Simulation summary

Crystal, Symmetry, measured, Theory, Formation energy [eV per atom]
Br1 Cl1 P1 Sc2, P3m1, -, r2SCAN+rVV10, -2.02
zirconium chromium germanide ZrCrGe, Pnma, -, DFT (r2SCAN), -0.58
CuPt-ordered InGaSb2, R3m, -, r2SCAN+rVV10, -0.18
copper zinc silicide Cu4ZnSi, Cmcm, -, DFT (r2SCAN), 0.01
SrCaGaSn, Amm2, -, DFT (r2SCAN), -0.67
Ba5Pt2Au intermetallic, Cmcm, -, DFT (r2SCAN), -0.68
MnRh3Pt12 intermetallic, P4/mmm, -, DFT (r2SCAN), -0.14
Ni2TiGe, Fm-3m, -, DFT (r2SCAN), -0.50
CaYZn2 intermetallic, P4/mmm, -, DFT (r2SCAN), -0.32
manganese oxide MnO2, P42/m, MnO2 (TiO2 type): formation enthalpy = -520 kJ/mol, r2SCAN+U, -1.81
C8H14O2N2, P-1, -, r2SCAN+rVV10, -0.32
calcium platinum germanide Ca8Pt2Ge, Cm, -, DFT (r2SCAN), -0.56
CuGa2O4, P4122, CuGa2O4 (Fd-3m): formation enthalpy = -1228 kJ/mol (298 K), r2SCAN+U, -1.76
copper nickel oxide Cu2NiO4, C2/m, -, r2SCAN+U, -0.76
magnesium vanadium oxide MgV8O20, Pm, -, r2SCAN+U+rVV10, -2.34
nickel iridium oxide NiIrO4, P2/c, -, r2SCAN+U, -0.96